DFT results

Within AM05, NiSi2P3 (space group Cc) is found to have a D(E) averaged from about 0.4 eV below to about 0.4 eV above EF of 0.363 states/eV per atom and an energy difference ΔE with respect to the Imm2 ordered configuration of 18.66 meV/atom.
V5B6 (space group Cmmm) (+2.4% biaxial strain in the (001) plane) was studied in r2SCAN meta-GGA, where its D(E) averaged from about 0.4 eV below to about 0.4 eV above EF equals 0.374 states/eV per atom, its E(ε) − E(0) equals 20.07 meV/atom and its ⟨σ∥⟩ (tension positive) equals 14.94 GPa.
Within HISS, Ru4Rh2NiAl7 (space group C2/m) (at 6 GPa) is found to have a D(E) averaged from about 0.4 eV below to about 0.4 eV above EF of 0.179 states/eV per atom.
NbNi2Al8 (space group Immm) (+1.5% biaxial strain in the (100) plane) was studied in GGA-PBEsol (remark: doubtful: the average over energy may be far from the value at the Fermi level itself, and can even change the other way), where its D(E) averaged from about 0.4 eV below to about 0.4 eV above EF equals 0.320 states/eV per atom.
TiTaO4 (space group Pnc2) was studied in GGA-PBEsol, where its D(E) averaged from about 0.4 eV below to about 0.4 eV above EF equals 0.553 states/eV per atom, its near-EF spin polarization equals 54.23 % and its largest on-site spin moment equals 0.634 μ_B.
Within DFT-LDA, β-NbPt3 is found to have a D(E) averaged from about 0.4 eV below to about 0.4 eV above EF of 0.530 states/eV per atom.
Within mBEEF, RhCo3Ni2Al6 (space group I4/mmm) is found to have a D(E) averaged from about 0.4 eV below to about 0.4 eV above EF of 0.263 states/eV per atom, a near-EF spin polarization of 20.47 % and a largest on-site spin moment of 1.114 μ_B.
Within PBEsol+D3(BJ)-ATM, cubic ScB12 is found to have a D(E) averaged from about 0.4 eV below to about 0.4 eV above EF of 0.079 states/eV per atom.
Within r2SCAN meta-GGA, MnRh2WO8 (space group Cmmm) (-1.2% biaxial strain in the (100) plane) is found to have a D(E) averaged from about 0.4 eV below to about 0.4 eV above EF of 0.337 states/eV per atom, a near-EF spin polarization of 30.43 %, a largest on-site spin moment of 3.052 μ_B, an E(ε) − E(0) of 5.519 meV/atom and a ⟨σ∥⟩ (tension positive) of -7.037 GPa.
Within GGA-PBEsol, MoW5Ir4Ni2 (space group Cm) (+2.4% biaxial strain in the (001) plane, other dimensions held) is found to have a D(E) averaged from about 0.4 eV below to about 0.4 eV above EF of 0.804 states/eV per atom, an E(ε) − E(0) of 33.70 meV/atom and a ⟨σ∥⟩ (tension positive) of 14.87 GPa.
Within MS1, Ca2AgAuAs2 (space group P-6m2) is found to have a D(E) averaged from about 0.4 eV below to about 0.4 eV above EF of 0.089 states/eV per atom.
Within HSE06 hybrid DFT, Au3GaSbBi (space group P2_1/m) (on the lattice of Au3InSbBi) is found to have a D(E) averaged from about 0.4 eV below to about 0.4 eV above EF of 0.297 states/eV per atom.
ScIn2SiS2 (space group C2/c) (at 1 GPa) was studied in SOGGA11, where its D(E) averaged from about 0.4 eV below to about 0.4 eV above EF equals 0.338 states/eV per atom.
Within r2SCAN meta-GGA, Ti3GeN2 (space group P6_3/mmc) (-1.5% biaxial strain in the (11-20) plane) is found to have a D(E) averaged from about 0.4 eV below to about 0.4 eV above EF of 0.436 states/eV per atom, an E(ε) − E(0) of 7.188 meV/atom and a ⟨σ∥⟩ (tension positive) of -6.570 GPa.
Within vdW-DF-cx, GeSn3S6Te2 (space group P3m1) (+3.38% shear strain between [11-20] and [1-100]) (remark: doubtful: the average over energy may be far from the value at the Fermi level itself, and can even change the other way) is found to have a D(E) averaged from about 0.4 eV below to about 0.4 eV above EF of 0.267 states/eV per atom.
Within r2SCAN meta-GGA, ScMn2B6 (space group Immm) (no spin) is found to have a D(E) averaged from about 0.4 eV below to about 0.4 eV above EF of 0.456 states/eV per atom and a total energy relative to the ferromagnetically initialized calculation of 134.8 meV per Mn atom.
Within HSE06 hybrid DFT, TiV3Si2C6 (space group P3m1) (remark: doubtful: the average over energy may be far from the value at the Fermi level itself, and can even change the other way) is found to have a D(E) averaged from about 0.4 eV below to about 0.4 eV above EF of 0.214 states/eV per atom.
Within GGA-PBEsol, Ge7Si4C3 (space group R3m) (+0.8% biaxial strain in the (0001) plane) is found to have a D(E) averaged from about 0.4 eV below to about 0.4 eV above EF of 0.116 states/eV per atom, an E(ε) − E(0) of 1.259 meV/atom and a ⟨σ∥⟩ (tension positive) of 1.477 GPa.
9R-BaRuO3 (+1.5% uniaxial strain along [1-100]) was studied in GGA-PBEsol, where its D(E) averaged from about 0.4 eV below to about 0.4 eV above EF equals 0.595 states/eV per atom, its E(ε) − E(0) equals 1.259 meV/atom and its tension-positive uniaxial stress equals 2.108 GPa.
Within OFR2, LaIrSi (space group P2_13) (at 1 GPa) is found to have a D(E) averaged from about 0.4 eV below to about 0.4 eV above EF of 0.388 states/eV per atom.
Sr4CoNi3Ga8 (space group Cm) was studied in GGA-PBEsol, where its D(E) averaged from about 0.4 eV below to about 0.4 eV above EF equals 0.561 states/eV per atom.
Within revTPSS, UTcC2 (space group Pnma) (+4.5% shear strain between [001] and [100]) is found to have a D(E) averaged from about 0.4 eV below to about 0.4 eV above EF of 1.168 states/eV per atom.
Within r2SCAN meta-GGA, Ta3WB4 (space group Pm) is found to have a D(E) averaged from about 0.4 eV below to about 0.4 eV above EF of 0.260 states/eV per atom and an energy difference ΔE with respect to the Cm ordered configuration of -0.789 meV/atom.
Within r2SCAN meta-GGA, Ga4Sb4P5As3 (space group Pmm2) is found to have a D(E) averaged from about 0.4 eV below to about 0.4 eV above EF of 0.281 states/eV per atom.
Within rev-vdW-DF2, HfZrSe2Te2 (space group P-3m1) (+1% biaxial strain in the (0001) plane) is found to have a D(E) averaged from about 0.4 eV below to about 0.4 eV above EF of 0.262 states/eV per atom, an E(ε) − E(0) of 1.722 meV/atom and a ⟨σ∥⟩ (tension positive) of 0.976 GPa.
Within r2SCAN+rVV10, Zr8SiC3 (space group R-3m) (on the lattice of Ti8SiC3) is found to have a D(E) averaged from about 0.4 eV below to about 0.4 eV above EF of 0.506 states/eV per atom.
Mn3NP (space group Cmcm) (spins alternating (100) planes) was studied in r2SCAN meta-GGA, where its D(E) averaged from about 0.4 eV below to about 0.4 eV above EF equals 0.382 states/eV per atom, its largest on-site spin moment equals 3.486 μ_B and its total energy relative to the ferromagnetically initialized calculation equals -184.6 meV per Mn atom.
AlB7P6As2 (space group P3m1) was studied in r2SCAN meta-GGA, where its D(E) averaged from about 0.4 eV below to about 0.4 eV above EF equals 0.145 states/eV per atom.
Ag3BiO4 (space group Amm2) was studied in HSE06 hybrid DFT, where its D(E) averaged from about 0.4 eV below to about 0.4 eV above EF equals 0.200 states/eV per atom.
Ba2SrScTi2O9 (space group P-3m1) was studied in mBEEF, where its D(E) averaged from about 0.4 eV below to about 0.4 eV above EF equals 0.516 states/eV per atom.
SrCaSe4 (space group Cmmm) was studied in BEEF-vdW, where its D(E) averaged from about 0.4 eV below to about 0.4 eV above EF equals 0.353 states/eV per atom.
Within r2SCAN meta-GGA, Sc6Ru4CuAu (space group I4/mmm) is found to have a D(E) averaged from about 0.4 eV below to about 0.4 eV above EF of 0.463 states/eV per atom.